compound; symmetry; system; method; remark; result; experiment
Cu2PbNP; P4/mmm; at 2 GPa; WC; -; volume 15.4 Å³ per atom; -
β-Cu2P2O7; C2/m; at 6 GPa; PBEsol; -; "density of states within about 0.4 eV of the Fermi level 0.208 states/eV per atom; spin polarisation near the Fermi level -41.22 %; largest spin moment on one atom 0.622 μB"; -
ordered In0.75Ga0.25Te; I422, no. 97; -3% isotropic strain within the (110) plane; PBEsol; -; calculated band gap 0.00 eV; -
half-Heusler NbFeBi; F-43m, no. 216; -; r²SCAN+rVV10; -; volume 18.3 Å³ per atom; -
HfSn3Se8; Cmmm, no. 65; external pressure of 1 GPa; r2SCAN; -; density of states within about 0.4 eV of the Fermi level 0.306 states/eV per atom; -
ordered GeS0.5Se0.25Te0.25; Pm, no. 6; +2% isotropic strain within the (001) plane; HSE06@PBE; -; calculated smallest direct gap 1.300 eV; -
HfNiGe2; Pmc2_1, no. 26; +0.5% isotropic strain within the (001) plane; LDA; -; density of states within about 0.2 eV of the Fermi level 0.565 states/eV per atom; -
InAl5N6; R3, no. 146; -; PBEsol; -; formation energy -1.24 eV per atom; -
SnMoS4; P-6m2, no. 187; uniaxially strained by +4.5% along [0001]; r²SCAN+rVV10; -; calculated band gap 0.32 eV; -
27R-SiC; R3m; +1.6% uniaxial strain along [11-20]; PBE; -; electron effective mass 0.38 electron masses; unstrained SiC (α, P63mc): electron mass 0.6 m_e (averaged effective mass)
MnVO4; Pmn2_1, no. 31; -; PET-OMat-S (machine-learned potential); -; volume 11.0 Å³ per atom; -
ordered GeS0.25Se0.5Te0.25; Pmm2, no. 25; -; PBE; doubtful: it includes the strain energy of another functional's geometry; formation energy -0.15 eV per atom; -